First-principles data

| compound | case | method | remark | result |
|---|---|---|---|---|
| interstitial O at the asymmetric 53° grain boundary (12 -10 -2 3)/(-4 -6 10 13) in hcp Ru | site ranked 3 of 161 from the most stable by a learned potential, 0.77 solute atoms per nm² | PBEsol + Landauer transport | the same calculation in r2SCAN missed its lab check on pure metals' clean boundaries | change in specific resistance relative to the clean grain boundary 0.006 fΩ m²; areal resistance 0.794 fΩ m²; mean grain-boundary reflection probability for electrons from the (12 -10 -2 3) grain 52.0 %; mean grain-boundary reflection probability for electrons from the (-4 -6 10 13) grain 59.2 %; area-normalised Landauer conductance, G/A 0.7007 ×10¹⁵ S/m² |
| tungsten impurity at the Σ5 (310)[001] symmetric tilt boundary in fcc copper | Cu-site substitution, solute areal density 1.24 nm⁻² | PBEsol + Landauer transport | the same calculation in r2SCAN missed its lab check on pure metals' clean boundaries; may not be converged | change in specific resistance relative to the clean grain boundary 0.258 fΩ m²; areal resistance 0.409 fΩ m²; mean probability of electron backscattering at the interface 31.9 %; area-normalised Landauer conductance, G/A 0.7806 ×10¹⁵ S/m² |
| C solute at an interstitial site of the Σ27 (1 -4 1)/(-11 -4 5) asymmetric boundary in fcc Rh, 35.4° | site ranked 117 of 129 by stability with a machine-learned interatomic potential (1 = most stable), 1.09 solute atoms/nm² | PBEsol + Landauer transport | the same calculation in r2SCAN missed its lab check on pure metals' clean boundaries | change in specific resistance relative to the clean grain boundary 0.037 fΩ m²; areal resistance 0.493 fΩ m²; mean probability of electron backscattering into the (1 -4 1) grain for incidence from that grain 53.7 %; mean probability of electron backscattering into the (-11 -4 5) grain for incidence from that grain 53.3 %; area-normalised Landauer conductance, G/A 1.086 ×10¹⁵ S/m² |
| Ru at the Σ13 (510) symmetric tilt boundary with a [001] tilt axis in bcc molybdenum | Mo-site substitution, solute areal density 1.32 nm⁻² | r2SCAN + Landauer transport | this method missed its lab check on pure metals' clean boundaries; may not be converged | change in specific resistance relative to the clean grain boundary -0.004 fΩ m²; areal resistance 0.584 fΩ m²; mean probability of electron backscattering at the interface 41.9 %; area-normalised Landauer conductance, G/A 0.7169 ×10¹⁵ S/m² |
| Ta at the Σ5 (210)[001] symmetric tilt grain boundary in fcc Ir | substituting for Ir, 1.21 solute atoms per nm² | PBEsol+SOC + Landauer transport | the same calculation in r2SCAN missed its lab check on pure metals' clean boundaries; may not be converged | change in specific resistance relative to the clean grain boundary 0.074 fΩ m²; areal resistance 0.570 fΩ m²; mean probability of electron backscattering at the interface 52.7 %; area-normalised Landauer conductance, G/A 0.9246 ×10¹⁵ S/m² |
| Cu_Ru defect at the Σ9 (221)[1-10] symmetric tilt GB in CsCl-type RuAl | solute concentration per unit boundary area: 1.25 nm⁻² | LAK + Landauer transport | the same calculation in r2SCAN missed its lab check on pure metals' clean boundaries; may not be converged | change in specific resistance relative to the clean grain boundary 0.234 fΩ m²; areal resistance 1.13 fΩ m²; mean probability of electron backscattering at the interface 61.0 %; area-normalised Landauer conductance, G/A 0.5374 ×10¹⁵ S/m² |
| Σ3 (111) symmetric tilt grain boundary about the [1-10] axis in CsCl-type NiAl, with Al substituting for Ni | solute concentration per unit boundary area: 3.52 nm⁻² | PBEsol + Landauer transport | the same calculation in r2SCAN missed its lab check on pure metals' clean boundaries; may not be converged | change in specific resistance relative to the clean grain boundary 0.217 fΩ m²; areal resistance 0.896 fΩ m²; mean probability of electron backscattering at the interface 49.3 %; area-normalised Landauer conductance, G/A 0.5504 ×10¹⁵ S/m² |
| C substituting for Si at the (011) twin boundary in MnP-type NiSi | 1.51 solute atoms per nm² | PBEsol + Landauer transport | the same calculation in r2SCAN missed its lab check on pure metals' clean boundaries; may not be converged | change in specific resistance relative to the clean grain boundary -0.010 fΩ m²; areal resistance 1.77 fΩ m²; mean probability of electron backscattering at the interface 50.3 %; area-normalised Landauer conductance, G/A 0.2834 ×10¹⁵ S/m² |
| Al substituting for Sc at the asymmetric 35.4° grain boundary (1 -4 1)/(-11 -4 5) (Σ27) in L12 Al3Sc | minimum-energy configuration among those tested, 3.76 antisite atoms/nm² | r2SCAN + Landauer transport | this method missed its lab check on pure metals' clean boundaries; includes any change in the boundary's own structure | change in specific resistance relative to the clean grain boundary -0.023 fΩ m² |
| bcc W bicrystal containing interstitial C at an asymmetric Σ75 boundary, (3 -4 0)∥(2 -11 10), misoriented by 52.2° | site ranked 2 of 135 by stability with a machine-learned interatomic potential (1 = most stable), 0.66 solute atoms/nm² | PBEsol + Landauer transport | the same calculation in r2SCAN missed its lab check on pure metals' clean boundaries | change in specific resistance relative to the clean grain boundary -0.003 fΩ m²; areal resistance 1.47 fΩ m²; mean probability of electron backscattering into the (3 -4 0) grain for incidence from that grain 56.5 %; mean probability of electron backscattering into the (2 -11 10) grain for incidence from that grain 57.1 %; area-normalised Landauer conductance, G/A 0.3856 ×10¹⁵ S/m² |